Formula & System & Theory & Remark & Result \\
\hline
gallium zinc oxide (amorphous, 1 Ga per 1 Zn) & O atom (neighbours Ga at 1.92 Å (which has 4 O), Ga at 1.96 Å (3 O), Zn at 1.97 Å (4 O), Zn at 2.07 Å (4 O); 3.31 Å from the defect) at an O vacancy (charge +1; the missing O was bonded to 2 Ga and 1 Zn; nearest metals Ga at 1.9 Å, Zn at 1.9 Å, Ga at 2.5 Å, Zn at 3.0 Å and Ga at 3.4 Å) & HSE06 on r2SCAN geometries & a learned potential made the glass; this form is never the stable one in HSE06 & s-orbital spin population in the atom's PAW sphere 0.007 electrons; p-orbital spin population in the atom's PAW sphere 0.050 electrons \\
amorphous InGaZnO4 of low density (4.75 g/cm³) & H atom (neighbours Zn at 1.63 Å (which has 2 O), In at 1.97 Å (5 O); nearest O at 2.86 and 2.88 Å) at an O vacancy holding one H (charge 0; as H on metal; the missing O was bonded to 2 In and 1 Zn; nearest metals Zn at 1.7 Å, In at 2.3 Å, In at 2.4 Å, Ga at 3.2 Å and Ga at 3.7 Å) & r2SCAN & a learned potential made the glass; this form is never the stable one in HSE06 & s-orbital spin population in the atom's PAW sphere 0.024 electrons \\
indium gallium oxide (amorphous, 1 In per 1 Ga) & Ga atom (neighbours O at 1.86, 1.87 and 1.87 Å; nearest metal Ga at 2.80 Å; 1.91 Å from the defect) with the most spin in its sphere at an O vacancy (charge +1; the missing O was bonded to 1 In and 2 Ga; nearest metals Ga at 1.9 Å, Ga at 2.0 Å, In at 2.5 Å, In at 2.9 Å and Ga at 3.2 Å) & r2SCAN & a learned potential made the glass; it may ionize in a larger cell; this form is never the stable one in HSE06 & s-orbital spin population in the atom's PAW sphere 0.069 electrons; p-orbital spin population in the atom's PAW sphere 0.082 electrons; spin-up minus spin-down d occupation in the atom's PAW sphere 0.015 electrons \\
amorphous In-Zn oxide (In:Zn = 5:1) & O atom (neighbours In at 2.03 Å (which has 5 O), In at 2.08 Å (6 O), In at 2.13 Å (6 O); H at 2.20 Å; 2.2 Å from the defect) at interstitial H (charge 0; as H on metal; nearest metals In at 2.0 Å, In at 2.1 Å, Zn at 3.1 Å, In at 3.2 Å and In at 3.5 Å) & r2SCAN & a learned potential made the glass; the structure isn't a minimum in HSE06; this form is never the stable one in HSE06 & s-orbital spin population in the atom's PAW sphere 0.006 electrons; p-orbital spin population in the atom's PAW sphere 0.172 electrons \\
amorphous In-Ga-Zn oxide (In:Ga:Zn = 3:1:2) & In atom (neighbours O at 2.04, 2.08, 2.08 and 2.14 Å; nearest metal In at 3.24 Å; 4.4 Å from the defect) at an O vacancy (charge +1; the missing O was bonded to 1 In, 1 Ga and 2 Zn; nearest metals In at 1.8 Å, Zn at 2.2 Å, Zn at 2.6 Å, Ga at 3.0 Å and Ga at 3.6 Å) & LAK on r2SCAN geometries & a learned potential made the glass; this form is never the stable one in HSE06 & s-orbital spin population in the atom's PAW sphere 0.002 electrons; p-orbital spin population in the atom's PAW sphere 0.001 electrons; spin-up minus spin-down d occupation in the atom's PAW sphere 0.000 electrons \\
amorphous In-Ga oxide (In:Ga = 1:5) & Ga atom (neighbours O at 1.86, 1.87, 1.87 and 1.88 Å; nearest metal Ga at 3.04 Å; 2.17 Å from the defect) at an O vacancy holding one H (charge 0; as H on metal; the missing O was bonded to 3 Ga; nearest metals Ga at 1.7 Å, Ga at 1.9 Å, Ga at 2.2 Å, In at 3.1 Å and Ga at 3.4 Å) & r2SCAN & a learned potential made the glass; this form is never the stable one in HSE06 & s-orbital spin population in the atom's PAW sphere 0.002 electrons; p-orbital spin population in the atom's PAW sphere -0.002 electrons; spin-up minus spin-down d occupation in the atom's PAW sphere 0.000 electrons \\
a-In–Ga–Zn–O with cation ratio In:Ga:Zn = 3:2:1 & Zn atom (neighbours O at 2.03, 2.04, 2.11, 2.20 and 2.35 Å; H at 1.77 Å; nearest metal Zn at 2.84 Å; 1.77 Å from the defect) at an O vacancy holding one H (charge 0; as H on metal; the missing O was bonded to 1 In, 2 Ga and 1 Zn; nearest metals In at 1.8 Å, Ga at 2.0 Å, Zn at 2.2 Å, Ga at 2.5 Å and Ga at 3.5 Å) & r2SCAN & a learned potential made the glass; it may ionize in a larger cell; this form is never the stable one in HSE06 & s-orbital spin population in the atom's PAW sphere 0.019 electrons; p-orbital spin population in the atom's PAW sphere 0.024 electrons; spin-up minus spin-down d occupation in the atom's PAW sphere 0.018 electrons \\
a-In–Ga–Zn–O with cation ratio In:Ga:Zn = 1:4:1 & O atom (neighbours Ga at 1.82 Å (which has 3 O), Zn at 1.88 Å (4 O), Zn at 1.94 Å (4 O); 2.67 Å from the defect) at an O vacancy (charge +1; the missing O was bonded to 3 Ga; nearest metals Ga at 1.8 Å, Ga at 2.0 Å, Ga at 2.2 Å, Zn at 2.9 Å and Ga at 2.9 Å) & r2SCAN & a learned potential made the glass; it may ionize in a larger cell; this form is never the stable one in HSE06 & s-orbital spin population in the atom's PAW sphere 0.007 electrons; p-orbital spin population in the atom's PAW sphere 0.075 electrons \\
amorphous In-Ga-Zn oxide (In:Ga:Zn = 2:3:1) & In atom (neighbours O at 2.09, 2.11, 2.20, 2.25 and 2.32 Å; H at 2.00 Å; nearest metal In at 2.98 Å; 2.0 Å from the defect) at an O vacancy holding one H (charge 0; as H on metal; the missing O was bonded to 1 In and 2 Ga; nearest metals Ga at 1.8 Å, Ga at 1.9 Å, In at 2.2 Å, Ga at 3.5 Å and Ga at 3.8 Å) & r2SCAN & a learned potential made the glass; this form is never the stable one in HSE06 & s-orbital spin population in the atom's PAW sphere -0.004 electrons; p-orbital spin population in the atom's PAW sphere -0.002 electrons; spin-up minus spin-down d occupation in the atom's PAW sphere 0.002 electrons \\
amorphous In-Ga-Zn oxide (In:Ga:Zn = 1:3:2) & Zn atom (neighbours O at 1.97, 1.98, 2.07 and 2.07 Å; nearest metal Zn at 3.04 Å; 2.32 Å from the defect) at an O vacancy (charge +1; the missing O was bonded to 1 In, 1 Ga and 2 Zn; nearest metals Ga at 1.6 Å, Zn at 1.9 Å, Zn at 2.3 Å, In at 2.7 Å and Ga at 3.5 Å) & r2SCAN & a learned potential made the glass; this form is never the stable one in HSE06 & s-orbital spin population in the atom's PAW sphere -0.001 electrons; p-orbital spin population in the atom's PAW sphere -0.001 electrons; spin-up minus spin-down d occupation in the atom's PAW sphere 0.003 electrons \\
a-In–Ga–Zn–O with cation ratio In:Ga:Zn = 4:2:3 & In atom (neighbours O at 2.14, 2.16, 2.17, 2.21, 2.24 and 2.33 Å; nearest metal Zn at 3.15 Å; 2.84 Å from the defect) at interstitial H (charge 0; as H on metal; nearest metals Zn at 1.8 Å, Ga at 2.6 Å, Zn at 2.8 Å, In at 2.8 Å and In at 3.1 Å) & HSE06 on r2SCAN geometries & a learned potential made the glass; the structure isn't a minimum in HSE06; this form is never the stable one in HSE06 & s-orbital spin population in the atom's PAW sphere -0.002 electrons; p-orbital spin population in the atom's PAW sphere -0.002 electrons; spin-up minus spin-down d occupation in the atom's PAW sphere 0.000 electrons \\
indium gallium oxide (amorphous, 3 In per 1 Ga) & In atom (neighbours O at 2.11, 2.11, 2.17, 2.17 and 2.24 Å; nearest metal In at 3.09 Å; 2.2 Å from the defect) at an O vacancy (charge +1; the missing O was bonded to 4 In; nearest metals In at 2.0 Å, In at 2.2 Å, In at 2.3 Å, In at 3.0 Å and Ga at 3.2 Å) & HSE06 on r2SCAN geometries & a learned potential made the glass; it may ionize in a larger cell; this form is never the stable one in HSE06 & s-orbital spin population in the atom's PAW sphere 0.015 electrons; p-orbital spin population in the atom's PAW sphere 0.009 electrons; spin-up minus spin-down d occupation in the atom's PAW sphere 0.005 electrons \\
a-In–Ga–Zn–O with cation ratio In:Ga:Zn = 5:1:6 & H atom (neighbours Zn at 1.70 Å (which has 4 O), In at 2.28 Å (4 O); nearest O at 2.39 and 2.46 Å) with the most spin in its sphere at interstitial H (charge 0; as H on metal; nearest metals Zn at 1.7 Å, In at 2.3 Å, In at 2.5 Å, In at 3.1 Å and Zn at 3.2 Å) & HSE06 on r2SCAN geometries & a learned potential made the glass; the structure isn't a minimum in HSE06; this form is never the stable one in HSE06 & s-orbital spin population in the atom's PAW sphere 0.233 electrons \\
gallium zinc oxide (amorphous, 5 Ga per 1 Zn) & Ga atom (neighbours O at 1.84, 1.85, 1.87 and 1.87 Å; nearest metal Zn at 2.80 Å; 5.1 Å from the defect) at an O vacancy (charge +1; the missing O was bonded to 3 Ga; nearest metals Ga at 2.0 Å, Ga at 2.4 Å, Ga at 2.5 Å, Ga at 3.1 Å and Zn at 3.5 Å) & r2SCAN & a learned potential made the glass; this form is never the stable one in HSE06 & s-orbital spin population in the atom's PAW sphere 0.006 electrons; p-orbital spin population in the atom's PAW sphere 0.004 electrons; spin-up minus spin-down d occupation in the atom's PAW sphere 0.001 electrons \\
a-In–Ga–Zn–O with cation ratio In:Ga:Zn = 1:1:2 & O atom (neighbours Ga at 1.83 Å (which has 3 O), Zn at 2.01 Å (4 O), In at 2.23 Å (6 O), Zn at 2.50 Å (5 O); 2.92 Å from the defect) at an O vacancy (charge +1; the missing O was bonded to 1 Ga and 2 Zn; nearest metals Ga at 1.9 Å, Zn at 2.1 Å, Zn at 2.5 Å, Zn at 3.2 Å and Ga at 3.3 Å) & r2SCAN & a learned potential made the glass; this form is never the stable one in HSE06 & s-orbital spin population in the atom's PAW sphere 0.004 electrons; p-orbital spin population in the atom's PAW sphere 0.049 electrons \\
a-Ga$_{2}$O$_{3}$ & Ga atom (neighbours O at 1.90, 1.93, 1.94, 1.98 and 2.01 Å; nearest metal Ga at 2.81 Å; 5.56 Å from the defect) at interstitial H (charge 0; as a hydroxyl; nearest metals Ga at 2.4 Å, Ga at 2.6 Å, Ga at 2.6 Å, Ga at 3.2 Å and Ga at 3.2 Å) & LAK on r2SCAN geometries & a learned potential made the glass; this form is never the stable one in HSE06 & s-orbital spin population in the atom's PAW sphere 0.004 electrons; p-orbital spin population in the atom's PAW sphere 0.002 electrons; spin-up minus spin-down d occupation in the atom's PAW sphere 0.001 electrons \\
a-In–Ga–Zn–O with cation ratio In:Ga:Zn = 2:1:2 & In atom (neighbours O at 2.16, 2.18, 2.18, 2.18 and 2.22 Å; nearest metal Zn at 3.05 Å; 1.96 Å from the defect) with the most spin in its sphere at an O vacancy (charge +1; the missing O was bonded to 2 In and 1 Zn; nearest metals In at 2.0 Å, In at 2.1 Å, Zn at 2.3 Å, Zn at 2.9 Å and Ga at 3.6 Å) & r2SCAN & a learned potential made the glass; it may ionize in a larger cell; this form is never the stable one in HSE06 & s-orbital spin population in the atom's PAW sphere 0.059 electrons; p-orbital spin population in the atom's PAW sphere 0.042 electrons; spin-up minus spin-down d occupation in the atom's PAW sphere 0.007 electrons \\
a-In–Ga–Zn–O with cation ratio In:Ga:Zn = 1:2:1 & O atom (neighbours Ga at 1.87 Å (which has 3 O), Zn at 1.96 Å (4 O), Zn at 2.08 Å (4 O), In at 2.18 Å (6 O); 2.85 Å from the defect) at an O vacancy (charge +1; the missing O was bonded to 3 Ga; nearest metals Ga at 1.8 Å, Ga at 1.9 Å, Ga at 2.1 Å, Zn at 2.7 Å and Ga at 3.6 Å) & LAK on r2SCAN geometries & a learned potential made the glass; this form is never the stable one in HSE06 & s-orbital spin population in the atom's PAW sphere 0.007 electrons; p-orbital spin population in the atom's PAW sphere 0.059 electrons \\
gallium zinc oxide (amorphous, 1 Ga per 5 Zn) & Zn atom (neighbours O at 1.91 and 1.91 Å; nearest metal Zn at 2.61 Å; 2.23 Å from the defect) with the most spin in its sphere at an O vacancy holding one H (charge 0; as H on metal; the missing O was bonded to 4 Zn; nearest metals Zn at 1.7 Å, Zn at 2.1 Å, Zn at 2.2 Å, Zn at 2.7 Å and Ga at 3.2 Å) & LAK on r2SCAN geometries & a learned potential made the glass; it may ionize in a larger cell; this form is never the stable one in HSE06 & s-orbital spin population in the atom's PAW sphere 0.118 electrons; p-orbital spin population in the atom's PAW sphere 0.058 electrons; spin-up minus spin-down d occupation in the atom's PAW sphere -0.001 electrons \\
amorphous In-Zn oxide (In:Zn = 1:5) & O atom (neighbours Zn at 2.00 Å (which has 4 O), Zn at 2.01 Å (4 O), In at 2.14 Å (5 O), In at 2.21 Å (4 O); 2.61 Å from the defect) at an O vacancy (charge +1; the missing O was bonded to 2 In and 2 Zn; nearest metals In at 2.0 Å, Zn at 2.1 Å, In at 2.5 Å, Zn at 2.6 Å and Zn at 3.4 Å) & LAK on r2SCAN geometries & a learned potential made the glass; it may ionize in a larger cell; this form is never the stable one in HSE06 & s-orbital spin population in the atom's PAW sphere 0.007 electrons; p-orbital spin population in the atom's PAW sphere 0.059 electrons \\
a-In–Ga–Zn–O with cation ratio In:Ga:Zn = 1:3:6 & Zn atom (neighbours O at 1.92, 1.97 and 1.98 Å; nearest metal Zn at 2.99 Å; 1.75 Å from the defect) at an O vacancy (charge +1; the missing O was bonded to 1 Ga and 2 Zn; nearest metals Zn at 1.8 Å, Ga at 1.8 Å, Ga at 2.8 Å, Zn at 2.9 Å and Zn at 3.4 Å) & LAK on r2SCAN geometries & a learned potential made the glass; it may ionize in a larger cell; this form is never the stable one in HSE06 & s-orbital spin population in the atom's PAW sphere 0.056 electrons; p-orbital spin population in the atom's PAW sphere 0.047 electrons; spin-up minus spin-down d occupation in the atom's PAW sphere 0.001 electrons \\
gallium zinc oxide (amorphous, 1 Ga per 2 Zn) & Ga atom (neighbours O at 1.81, 1.85, 1.86 and 1.87 Å; nearest metal Zn at 2.75 Å; 4.11 Å from the defect) at an O vacancy (charge +1; the missing O was bonded to 1 Ga and 3 Zn; nearest metals Ga at 1.6 Å, Zn at 2.0 Å, Zn at 2.2 Å, Zn at 2.3 Å and Zn at 3.2 Å) & r2SCAN & a learned potential made the glass; this form is never the stable one in HSE06 & s-orbital spin population in the atom's PAW sphere 0.002 electrons; p-orbital spin population in the atom's PAW sphere 0.003 electrons; spin-up minus spin-down d occupation in the atom's PAW sphere 0.001 electrons \\
indium zinc oxide (amorphous, 2 In per 1 Zn) & O atom (neighbours Zn at 2.01 Å (which has 4 O), In at 2.09 Å (3 O), In at 2.19 Å (5 O), In at 2.40 Å (6 O); 4.26 Å from the defect) at an O vacancy (charge +1; the missing O was bonded to 1 In and 3 Zn; nearest metals Zn at 1.9 Å, Zn at 2.4 Å, In at 2.4 Å, Zn at 2.5 Å and In at 3.3 Å) & r2SCAN & a learned potential made the glass; this form is never the stable one in HSE06 & s-orbital spin population in the atom's PAW sphere 0.004 electrons; p-orbital spin population in the atom's PAW sphere 0.058 electrons \\
a-In–Ga–Zn–O with cation ratio In:Ga:Zn = 2:1:3 & O atom (neighbours Zn at 1.92 Å (which has 4 O), Zn at 1.93 Å (4 O), Zn at 1.94 Å (3 O), Zn at 2.11 Å (5 O); 5.51 Å from the defect) at an O vacancy (charge +1; the missing O was bonded to 3 In and 1 Zn; nearest metals In at 2.3 Å, In at 2.4 Å, Zn at 2.5 Å, In at 2.8 Å and Ga at 3.0 Å) & HSE06 on r2SCAN geometries & a learned potential made the glass; this form is never the stable one in HSE06 & s-orbital spin population in the atom's PAW sphere 0.004 electrons; p-orbital spin population in the atom's PAW sphere 0.050 electrons \\